First-principles data

rhombohedral magnesium platinum silicide Mg2Pt3Si (space group R-3m), neutral platinum-site vacancy by r²SCAN => vacancy-induced change in total magnetic moment 0.00 Bohr magnetons
YBiTe3 (space group R3m), neutral Bi vacancy by r2SCAN+rVV10 (remark: unsure) => vacancy-induced change in total magnetic moment 0.00 Bohr magnetons
triclinic bismuth nickelate (space group P-1), neutral nickel-site vacancy by r2SCAN+U => vacancy-induced change in total magnetic moment 0.00 Bohr magnetons
tetragonal ordered Ga0.8Al0.2N (space group I-4m2), neutral nitrogen-site vacancy by r²SCAN => vacancy-induced change in total magnetic moment 1 Bohr magnetons
ErCu4Ag (space group F-43m), neutral Cu vacancy by r2SCAN+rVV10 (remark: 4f moments left out) => vacancy-induced change in total magnetic moment 0.00 Bohr magnetons
Ag3TaSe4 (space group P-43m), neutral Ag vacancy by r²SCAN => vacancy-induced change in total magnetic moment 0.00 Bohr magnetons
tetragonal magnesium manganese telluride Mg3MnTe4 (space group P-4m2), neutral tellurium-site vacancy by r2SCAN+rVV10 => vacancy-induced change in total magnetic moment 0.00 Bohr magnetons
monoclinic scandium indium sulfide Sc3InS6 (space group C2/c), neutral sulfur-site vacancy by r²SCAN => vacancy-induced change in total magnetic moment 0.00 Bohr magnetons
orthorhombic barium gadolinium magnesium oxide BaGd2MgO5 (space group Immm), neutral gadolinium-site vacancy by r²SCAN => vacancy-induced change in total magnetic moment 6 Bohr magnetons
orthorhombic La-Pt-Cu compound La2PtCu (space group Pmc2_1), neutral copper-site vacancy by r²SCAN => vacancy-induced change in total magnetic moment 0.00 Bohr magnetons
monoclinic ordered CuGaTe1.5Se0.5 (space group C2), neutral copper-site vacancy by r2SCAN+rVV10 => vacancy-induced change in total magnetic moment 0.00 Bohr magnetons
monoclinic lanthanum magnesium titanate (space group P2_1/c), neutral oxygen-site vacancy by HSE06 => vacancy-induced change in total magnetic moment 0.00 Bohr magnetons
tetragonal hafnium germanate (space group I4_1/a), neutral oxygen-site vacancy by r²SCAN => vacancy-induced change in total magnetic moment 0.00 Bohr magnetons
cubic Mg2Ge3O8 (space group P4_332), neutral oxygen-site vacancy by r²SCAN => vacancy-induced change in total magnetic moment 0.00 Bohr magnetons
cubic ordered ZnTe0.75Se0.25 (space group P-43m), neutral zinc-site vacancy by r2SCAN+rVV10 => vacancy-induced change in total magnetic moment 0.58 Bohr magnetons
triclinic Na5H7Se4O18 (space group P-1), neutral oxygen-site vacancy by r²SCAN => vacancy-induced change in total magnetic moment 0.00 Bohr magnetons